Calculated properties

Within ωB97M-V/SMD//B3LYP-D4, the aqueous cleavage of the In-O bond of In(OH)2(H2O)-OZn(OH)(H2O)2 (a cluster model of an oxide of In, Ga, Zn or Sn, such as IGZO or ITO) by water (3 further explicit waters, in pure water, hydrolysis) (remark: this method missed its lab check; the change with temperature is unreliable; the metal has fewer neighbors than in many solids, so may react far more easily than its film; the metal may hold too few waters; ωB97M-V's barriers on metals are below measured ones; forms with a further bridge, which can be much lower, were left out) is found to have a maximum Gibbs energy rise from the reactants or any minimum to a later transition state at 80 °C of 41.7 kJ/mol, a log10 k (Eyring, per bond, k in s⁻¹, 80 °C, pure water) of 6.7, a maximum Gibbs energy rise from the reactants or any minimum to a later transition state at 160 °C of 55.1 kJ/mol and a log10 k (Eyring, per bond, k in s⁻¹, 160 °C, pure water) of 6.3.
antipolar orthorhombic (Pbca) HfO2 with Ca on 3.12% of the cation sites and compensating vacancies on 1.56% of the O sites (stress-free, one quasi-random Hf31CaO63 cell) was studied in r2SCAN+rVV10, where its cell volume normalized per cation site equals 33.08 Å^3.
The oxygen–silicon complex (O_{i}–Si_{C}) in 4H-SiC [P6_3mc] (4H polytype, charge +2, on the C site with 4 Si at 1.88 to 1.90 Å, atom: Si with 1 O at 1.71 Å, 1 C at 2.03 Å and 3 Si at 2.11 to 2.35 Å, part of the defect) was studied in HSE06 ΔSCF on r2SCAN geometries (remark: such values missed their lab check; the frozen core may make Si's shifts 10 to 20% too large), where its Si 2p binding energy minus its site-averaged value in the defect-free lattice equals 0.72 eV.
wurtzite GaN with Sc on 50% of the cation sites, with the dopants confined to every second basal plane (stress-free, Ga24Sc24N48 cell, single domain) was studied in LDA (remark: not checked against measurements), where its piezoelectric modulus e33 equals 1.76 C/m2, its piezoelectric modulus e31 equals -0.43 C/m2, its piezoelectric modulus e15 equals -0.32 C/m2 and its piezoelectric modulus e31,f of a laterally clamped film equals -1.57 C/m2.
Within harmonic transition-state theory on optB88-vdW//rev-vdW-DF2, the reaction Hf(N(CH3)2)2(NH)* + H* → Hf(N(CH3)2)(NH)* + HN(CH3)2* on Hf/N-terminated HfN(100) (remark: the same calculation in rev-vdW-DF2 missed its lab check on barriers; the program warned about an electronic state; the saddle is only one stage's, and another may be higher; DFT didn't follow the whole path) is found to have a log10 k_fwd (s⁻¹ per site, unit coverages) at 200 °C of -13.1, a log10 k_fwd (s⁻¹ per site, unit coverages) at 300 °C of -8.2, a log10 k_fwd (s⁻¹ per site, unit coverages) at 400 °C of -4.8 and a log10 of the reverse rate coefficient in s⁻¹ per surface site at 300 °C, for unit coverages of the reacting species of 1.8.
Within r2SCAN+rVV10, the reaction BuCHCH2 → C6H12(CH3)* (in which the surface's Si-C bond parts, with what it took from the surface in brackets; BuCHCH2 = 1-hexene) on methylated amorphous SiO2 with 2.8 × 10¹⁴ Si-CH3/cm² and 1.4 × 10¹⁴ OH/cm² (SiOCH model) (1.45 nm² cell) (remark: not checked against measurements; one patch of a glass that a learned potential made; the slab may have a lower form) is found to have a ΔE, separated reactants → adsorbed products of -1.14 eV.
Within r2SCAN-D4//ωB97X-D3(BJ), the Fe(CO)4 + Br⁻ channel of DEA to gaseous FeBr(CO)4 (remark: not checked against measurements; a ground state's spin is unsure) is found to have a thermochemical onset at 0 K of -0.67 eV.
gaseous Sn(O)Me⁻ (singlet, anion of: methyloxotin) was studied in ωB97X-D3(BJ), where its E_ZPE equals 0.982 eV, its lowest harmonic frequency equals 75 cm⁻¹ and its highest ν_harm equals 3116 cm⁻¹.
the sublimation Zn2(C7H12NS2)4(s) → Zn2(C7H12NS2)4(g) (C7H12NS2 has SMILES CC1CCN(C(=S)[S-])CC1) (molecular crystal, space group P-1, 1 formula unit per primitive cell) was studied in r2SCAN+rVV10//rev-vdW-DF2 (remark: the same calculation in rev-vdW-DF2 missed its lab check on differences between like compounds), where its static-lattice sublimation energy equals 279.4 kJ/mol and its latent heat of sublimation at 298 K, estimated by subtracting 2RT from the static energy equals 274.5 kJ/mol.
A surface Mo atom (bonded to 10 Mo, and to O of the adsorbate; 0.2 Å above the adsorbate-free surface's top heavy atom; one of 3 alike) beside intact adsorbed Hf(OMe)4 on uncovered (110) face of molybdenum (coverage 0.89 per nm²) was studied in r2SCAN on r2SCAN+rVV10 geometries, where its ground-state q_Bader(Mo) equals 0.28 e, its Bader charge on Mo in the core-hole state, including the charge of the hole equals -0.16 e and its range of initial-state Mo 3d5/2 core-level shifts among like atoms (max − min) equals 0.20 eV.
Within PBEsol, Al lattice sites left vacant at random in Ru2Al3 [I4/mmm] (12.0 per 100 lattice sites, or 20% of the Al sites) (remark: the lattice partly rebuilt itself on relaxing; a cell changed shape, which a film might not allow; not fully relaxed) is found to have a minimum Ru–Ru nearest-neighbor distance of 2.27 Å, a minimum interatomic distance r_min for Ru-Al pairs of 2.23 Å and a minimum Al–Al nearest-neighbor distance of 2.49 Å.
Within PBE0-D3(BJ)/SMD//B3LYP-D4, the aqueous cleavage of the Si-O bond of Si(CH3)3-OSiH3 (a cluster model of a low-k organosilicate) by H2O2 (keeping its O-O bond) (3 further explicit waters, etchant at 1 mol/L, associative path) (remark: this method missed its lab check) is found to have a maximum Gibbs energy rise from the reactants or any minimum to a later transition state at 25 °C of 136.7 kJ/mol and a log10 of the Eyring rate constant per bond (s⁻¹) at 25 °C and 1 M etchant of -11.2.
Within optB88-vdW//rev-vdW-DF2, the Ti(NH3)Cl4* fragmentation step giving TiCl4* + NH3* on a TiN(100) slab with an N/Ti mixed termination (remark: this method puts whole depositions too far uphill) is found to have a reaction energy with each species adsorbed separately of 0.14 eV.
the gas-phase ion-pair formation e⁻ + SiCl2(OMe) → SiCl2⁻ + OCH3⁺ (rearranged) + e⁻ was studied in CCSD(T)//ωB97X-D3(BJ) (remark: not checked against measurements), where its thermochemical onset at 0 K equals 9.04 eV.
The reaction Al* + 3 F* + 2 NH3(g) → Al vacancy + AlF3(NH3)2(g) at a top Al atom (originally bonded to 4 F and 2 O) on AlOF in the amorphous phase (in a rebuilt form of the surface, 1.39 nm² cell) was studied in rev-vdW-DF2//r2SCAN+rVV10 (remark: not checked against measurements; one site of one small amorphous model), where its overall reaction energy per atom removed equals 2.12 eV.
Within CCSD(T)//ωB97X-D3(BJ), the gas-phase dissociative ionization e⁻ + ZnEtF → ZnEt⁺ + F + 2 e⁻ (remark: not checked against measurements) is found to have a thermochemical onset at 0 K of 12.54 eV.
Within r2SCAN+rVV10, diffusion of the Co vacancy along the coincidence interface of B20 CoSi(001) with two sheets of graphene (matched at 4:15 surface cells, rotated by 15°, graphene strained by 0.8% and -3%) (remark: the same calculation in r2SCAN missed its lab check; an idealized interface; the host has moments that may be an artifact; not relaxed in its magnetic state; the interface was relaxed in a higher electronic state) is found to have a segregation energy of the defect from the CoSi lattice interior (negative = trapped at the boundary) of -0.37 eV.
fcc-Rh(111)/N/fcc-Rh(111) with an interfacial N areal density of 7.1 nm⁻² (listed from the bottom up, close-packed rows parallel, the two leads twinned) was studied in PBEsol + Landauer transport (remark: the same calculation in r2SCAN missed its lab check on sharp joins of pure metals; an idealized interface), where its ASR (area-specific resistance) equals 0.563 fΩ m², its R̄ equals 54.9 % and its Landauer conductance per unit area equals 0.9764 ×10¹⁵ S/m².
gas-phase NH2⁺ formation via e⁻ + RhF(NH2) → RhF + NH2⁺ + 2e⁻ was studied in r2SCAN-D4//ωB97X-D3(BJ) (remark: not checked against measurements; a ground state's spin is unsure; an electronic state is unsure), where its thermochemical onset at 0 K equals 14.04 eV.
the gas-phase dissociation SiH3(OPh) → SiH2(OPh) + H was studied in r2SCAN-D4//ωB97X-D3(BJ) (remark: not checked against measurements), where its BDE at 0 K equals 3.73 eV.
the 180° domain wall on (10-10) in wurtzite ZnO (the zigzag inversion boundary IDB*, at +1% biaxial strain across the polar axis) was studied in r2SCAN (remark: not checked against measurements), where its σDW equals 155.9 mJ/m², its energy barrier for domain-wall motion by one step, per unit area equals 201.1 mJ/m² and its domain-to-domain polarization change, ΔP equals 160.7 μC/cm².
isolated Ir(ads) at step B (triangular microfacet) of Ru(0001) was studied in transition-state theory on r2SCAN+rVV10 with PBEsol's prefactor (remark: this method missed its lab check on barriers; the program warned about an electronic state; the slab's magnetism may be an artefact; the prefactor is assumed, and may be tenfold off), where its Γex per path for step descent at 25 °C equals 45000 s⁻¹, its Γex per path for step descent at 100 °C equals 1.6e+06 s⁻¹, its Γex per path for step descent at 250 °C equals 1e+08 s⁻¹ and its Γex per path for step descent at 400 °C equals 9.7e+08 s⁻¹.
Al on In's site with added H near the interface of amorphous Al2O3 on amorphous In3GaZn2O8 (2.3 Å into the amorphous In3GaZn2O8 from interface 1) was studied in HSE06 (remark: one site in one model; this method missed its lab check), where its isotropic 115In hyperfine parameter at the most spin-polarized atom in charge state 0 equals 4634.6 MHz.
electron-impact ion-pair formation from gas-phase SbF2Br giving SbF2⁺ and Br⁻ was studied in PBE0-D3(BJ)//ωB97X-D3(BJ) (remark: not checked against measurements), where its thermochemical onset at 0 K equals 8.49 eV.
Within rev-vdW-DF2, Ir(CH2CHCH2)3* + H* → Ir(CH2CHCH2)2* + CH3CHCH2* on the Si-terminated IrSi(011) surface (b < a < c) (remark: DFT didn't follow the whole path) is found to have a breaking Ir-C bond distance at the TS of 2.14 Å, a C–H distance in the transition state, forming bond of 2.57 Å, an imaginary frequency of the transition state (magnitude, rigid slab) of 120 cm⁻¹, a net Bader charge on the adsorbate in the activated complex of -0.66 e and a zero-point energy contribution to the forward activation barrier of -0.05 eV.
(cyclopentadienyl)tris(dimethylamido)hafnium adsorbed on a full inhibitor layer of 1,3-dimethylimidazol-2-ylidene (bound by IMe + H* → C5H9N2*; 0.8 per nm²) on amorphous HfO2 with 6.7 OH per nm² (1.19 nm² cell) was studied in HSE06-D3(BJ)//r2SCAN+rVV10 (remark: not checked against measurements; it binds more strongly between the inhibitors; one patch of a glass that a learned potential made), where its non-dissociative adsorption energy (negative if bound) equals -1.40 eV.
Within r2SCAN+rVV10, Rh_4 on clean ZrN(100) (lowest flat-lying form) is found to have a shortest Rh-Rh internuclear distance in the cluster of 2.94 Å, a shortest bond length to surface N of 1.97 Å, a net atomic charge summed over the cluster, Bader method of -2.31 e, a cluster net spin magnetic moment from Hirshfeld analysis of 0.6 μ_B and a cluster–support adhesion energy, E_adh (gas-phase cluster fixed in the adsorbed geometry as reference, positive for binding) of 14.48 eV.
Within LAK on r2SCAN geometries, a Zn atom (bonded to 4 O at 1.93 to 2.07 Å) in amorphous phase of In-Ga-Zn-O with 1:1:2 cation stoichiometry (defect-free, quenched sample 1) (remark: such values missed their lab check; a learned potential made the glass) is found to have a nuclear quadrupole coupling constant C_Q of ⁶⁷Zn of 26.9 MHz.
layered hexagonal (held flat) AlN with Be on 4.17% of the cation sites and O on 4.17% of the anion sites (stress-free, one quasi-random Al46Be2N46O2 cell) was studied in PBEsol (remark: not checked against measurements), where its unit-cell parameter a equals 3.293 Å and its unit-cell dimension along the c axis equals 4.131 Å.
Within r2SCAN+rVV10//rev-vdW-DF2, IrI2(a) → IrI(a) + I(a) on the Ir(111) facet (remark: this method puts whole depositions too far uphill) is found to have a reaction energy with each species adsorbed separately of -0.10 eV.
Within r2SCAN+rVV10, a single Mo adatom on Ta(110) with Sb in a quarter of its top layer (remark: the adatom is metastable, as it's lower once it enters or rearranges the surface; the adatom is partly embedded, or the surface buckles under it; the added element's arrangement is assumed) is found to have an adatom–surface-atom exchange energy of -2.275 eV.
InGaZnO4 (R3m) with [Ta_In] = 7.7×10²⁰ cm⁻³ (6.25% of all In sites) (crystal with Ga and Zn in separate layers, periodic array of neutral dopants, at the undoped r2SCAN lattice, no spin-orbit coupling) was studied in LAK on r2SCAN geometries (remark: not checked against measurements), where its number of conduction electrons per impurity atom equals 2.